Calculated properties

According to DFT (r2SCAN), tetragonal Ca3 Y1 Zn4 (P4/mmm) has an Y 4d orbital occupancy per atom of 2.7, an occupied Y 4d band center relative to the Fermi level of -1.69 eV, a Zn 3d orbital occupancy per atom of 10 and an occupied Zn 3d band center relative to the Fermi level of -7.19 eV.

At the DFT (r2SCAN) level, cubic Ga12 Gd4 Pd1 (Im-3m) shows a Ga 4s orbital occupancy per atom of 1.1, an occupied Ga 4s band center relative to the Fermi level of -6.30 eV, a Ga 4p orbital occupancy per atom of 2.0 and an occupied Ga 4p band center relative to the Fermi level of -3.29 eV.

At the r²SCAN+U level, BiMo2F11 (Ibam) shows a Bi 6s orbital occupancy per atom of 1.9, a normalized first moment of the occupied Bi 6s projected density of states about the VBM of -8.05 eV, a Bi 6p orbital occupancy per atom of 0.8, a normalized first moment of the occupied Bi 6p projected density of states about the VBM of -5.76 eV, a Mo 4d orbital occupancy per atom of 3.4 and a normalized first moment of the occupied Mo 4d projected density of states about the VBM of -3.83 eV.

According to r²SCAN+rVV10, KUSe2Cl (P21/m) has a K 3p orbital occupancy per atom of 6.0, an occupied K 3p band center relative to the Fermi level of -14.15 eV, a U 6d orbital occupancy per atom of 2.3, a U 5f orbital occupancy per atom of 2.8, an occupied U 5f band center relative to the Fermi level of -1.23 eV and a Se 4p orbital occupancy per atom of 4.5.

According to DFT (r2SCAN), tetragonal As1 Ge1 Ir2 Sr1 (I4mm) has an Ir 5d orbital occupancy per atom of 8.1, an occupied Ir 5d band center relative to the Fermi level of -3.45 eV, a Ge 4s orbital occupancy per atom of 1.6, an occupied Ge 4s band center relative to the Fermi level of -9.27 eV, a Ge 4p orbital occupancy per atom of 3.0 and an occupied Ge 4p band center relative to the Fermi level of -4.00 eV.

At the DFT (r2SCAN) level, NaCrSe2 (R-3m) shows a Cr 3d orbital occupancy per atom of 4.7, a normalized first moment of the occupied Cr 3d projected density of states about the VBM of -2.07 eV, a Se 4p orbital occupancy per atom of 4.8 and a normalized first moment of the occupied Se 4p projected density of states about the VBM of -2.59 eV.

At the DFT (r2SCAN) level, orthorhombic Ba3 Si2 Zn3 (Cmcm) shows a Ba 5p orbital occupancy per atom of 6.0, an occupied Ba 5p band center relative to the Fermi level of -13.86 eV, a Zn 3d orbital occupancy per atom of 10, an occupied Zn 3d band center relative to the Fermi level of -7.29 eV, a Si 3p orbital occupancy per atom of 4.2 and an occupied Si 3p band center relative to the Fermi level of -1.80 eV.

At the DFT (r2SCAN) level, Ba2GaSn (P21/m) shows a Sn 5s orbital occupancy per atom of 1.5, a normalized first moment of the occupied Sn 5s projected density of states about the VBM of -6.74 eV, a Sn 5p orbital occupancy per atom of 3.6 and a normalized first moment of the occupied Sn 5p projected density of states about the VBM of -1.42 eV.

According to DFT (r2SCAN), Mo2CuAl5 (P4/mmm) has a Mo 4d orbital occupancy per atom of 5.7, an occupied Mo 4d band center relative to the Fermi level of -2.40 eV, a Cu 3d orbital occupancy per atom of 9.7, an occupied Cu 3d band center relative to the Fermi level of -3.23 eV, an Al 3p orbital occupancy per atom of 2.1 and an occupied Al 3p band center relative to the Fermi level of -4.12 eV.

According to r²SCAN+rVV10, cubic Al1 Cl6 Fr2 Tl1 (Fm-3m) has a Tl 6s orbital occupancy per atom of 1.9, a normalized first moment of the occupied Tl 6s projected density of states about the VBM of -2.75 eV, a Tl 6p orbital occupancy per atom of 0.8, an Al 3p orbital occupancy per atom of 1.6, a Cl 3p orbital occupancy per atom of 5.6 and a normalized first moment of the occupied Cl 3p projected density of states about the VBM of -1.75 eV.

According to r²SCAN+rVV10, K3CrPu2Se6 (C2/m) has a K 3p orbital occupancy per atom of 6.0, a normalized first moment of the occupied K 3p projected density of states about the VBM of -14.43 eV, a Cr 3d orbital occupancy per atom of 4.6, a normalized first moment of the occupied Cr 3d projected density of states about the VBM of -2.65 eV, a Pu 6d orbital occupancy per atom of 2.0 and a Pu 5f orbital occupancy per atom of 5.3.

According to DFT (r2SCAN), AgBi2NpO8 (P-1) has a Np 6d orbital occupancy per atom of 1.7, a normalized first moment of the occupied Np 6d projected density of states about the VBM of -4.15 eV, a Np 5f orbital occupancy per atom of 3.6, a normalized first moment of the occupied Np 5f projected density of states about the VBM of -2.55 eV, an O 2p orbital occupancy per atom of 4.7 and a normalized first moment of the occupied O 2p projected density of states about the VBM of -2.89 eV.

According to DFT (r2SCAN), cubic In1 Rh1 Tm4 (F-43m) has an In 5p orbital occupancy per atom of 2.4 and an occupied In 5p band center relative to the Fermi level of -2.35 eV.

According to r²SCAN+rVV10, SrSb2F10 (Cc) has a Sb 5s orbital occupancy per atom of 1.1, a normalized first moment of the occupied Sb 5s projected density of states about the VBM of -5.96 eV, a Sb 5p orbital occupancy per atom of 1.0, a normalized first moment of the occupied Sb 5p projected density of states about the VBM of -4.61 eV, a F 2p orbital occupancy per atom of 5.6 and a normalized first moment of the occupied F 2p projected density of states about the VBM of -3.49 eV.

According to DFT (r2SCAN), Sr3Pd4As4 (Immm) has a Pd 4d orbital occupancy per atom of 9.4, an occupied Pd 4d band center relative to the Fermi level of -3.19 eV, an As 4s orbital occupancy per atom of 1.7, an occupied As 4s band center relative to the Fermi level of -11.35 eV, an As 4p orbital occupancy per atom of 4.0 and an occupied As 4p band center relative to the Fermi level of -3.28 eV.

At the DFT (r2SCAN) level, hexagonal B1 Lu5 Si3 (P6_3/mcm) shows a Lu 5d orbital occupancy per atom of 2.2, an occupied Lu 5d band center relative to the Fermi level of -2.54 eV, a Lu 4f orbital occupancy per atom of 14, an occupied Lu 4f band center relative to the Fermi level of -4.55 eV, a Si 3p orbital occupancy per atom of 3.1 and an occupied Si 3p band center relative to the Fermi level of -2.24 eV.

At the DFT (r2SCAN) level, Mg4Ru2GeSi (P-6m2) shows a Ru 4d orbital occupancy per atom of 7.9, an occupied Ru 4d band center relative to the Fermi level of -2.10 eV, a Ge 4s orbital occupancy per atom of 1.5, an occupied Ge 4s band center relative to the Fermi level of -9.13 eV, a Ge 4p orbital occupancy per atom of 3.3 and an occupied Ge 4p band center relative to the Fermi level of -3.44 eV.

According to r²SCAN+rVV10, tetragonal Bi2 La7 N2 Sb1 (I4/mmm) has a La 5d orbital occupancy per atom of 2.0, an occupied La 5d band center relative to the Fermi level of -2.20 eV, a La 4f orbital occupancy per atom of 0.2, an occupied La 4f band center relative to the Fermi level of -2.01 eV, a Bi 6s orbital occupancy per atom of 1.6 and an occupied Bi 6s band center relative to the Fermi level of -11.01 eV.

At the DFT (r2SCAN) level, Sc5Sb2As (Pnma) shows an As 4s orbital occupancy per atom of 1.6, an occupied As 4s band center relative to the Fermi level of -11.64 eV, an As 4p orbital occupancy per atom of 4.1 and an occupied As 4p band center relative to the Fermi level of -3.59 eV.

According to r²SCAN+rVV10, triclinic Ag1 Cl8 Hg2 K1 (P-1) has a Cl 3p orbital occupancy per atom of 5.5 and a normalized first moment of the occupied Cl 3p projected density of states about the VBM of -1.43 eV.

At the DFT (r2SCAN) level, monoclinic Cl1 O3 Sm1 Ti1 (C2/m) shows a Cl 3p orbital occupancy per atom of 5.5 and a normalized first moment of the occupied Cl 3p projected density of states about the VBM of -1.69 eV.

At the DFT (r2SCAN) level, rhombohedral Ba2 O12 Pt3 Sb1 (R-3m) shows a Sb 5p orbital occupancy per atom of 1.0, an occupied Sb 5p band center relative to the Fermi level of -5.12 eV, an O 2p orbital occupancy per atom of 4.9 and an occupied O 2p band center relative to the Fermi level of -3.19 eV.

At the DFT (r2SCAN) level, orthorhombic Au2 La5 N1 Rh1 (Cmc2_1) shows an Au 5d orbital occupancy per atom of 9.5, an occupied Au 5d band center relative to the Fermi level of -4.88 eV, a N 2p orbital occupancy per atom of 3.8 and an occupied N 2p band center relative to the Fermi level of -3.20 eV.

At the DFT (r2SCAN) level, Mg2AgGa2Al2 (C2/m) shows an Ag 4d orbital occupancy per atom of 9.8, an occupied Ag 4d band center relative to the Fermi level of -5.73 eV, a Ga 4s orbital occupancy per atom of 1.2, an occupied Ga 4s band center relative to the Fermi level of -6.61 eV, a Ga 4p orbital occupancy per atom of 2.7 and an occupied Ga 4p band center relative to the Fermi level of -3.49 eV.